Compound; Space group; System; Method; Result
(100) TiNi3Al4 surface; #139; 9.7 Å slab; DFT (PBEsol); total magnetic moment per atom 0.04 μB per atom
(100) MgNiP surface; #129; 11.3 Å slab; r2SCAN+rVV10; electronic density of states near the Fermi level (within about 0.2 eV) 0.574 states/eV per atom